HSE06 on r²SCAN geometries gives a Zn atom (bonded to 4 O; 2.91 Å from the defect) at interstitial H (charge -1; as a hydroxyl; nearest metals Zn at 2.4 Å, In at 2.7 Å, In at 2.8 Å, Zn at 2.9 Å and In at 2.9 Å) in amorphous InGaZnO₄ with a low mass density of 4.75 g cm⁻³ (remark: such values missed their lab check; a learned potential made the glass; metals trap two of the electrons, and in HSE06 such forms are almost never as stable as charge +1; includes a lasting rearrangement of the glass; the sign means little, as η is near 1) a quadrupole coupling C_Q of ⁶⁷Zn of 32.2 MHz.